Simulation summary

r2SCAN+rVV10 predicts that KSi₂O₄Br [C2/m] has a crystallographic density Dx of 2.38 g/cm³ and a crystal binding energy relative to isolated atoms of 5.65 eV per atom.
r2SCAN+U predicts that MnCaF₄ [I4/mcm] has a crystallographic density Dx of 3.73 g/cm³ and an E_compound − E_competing phases of 24 meV/atom.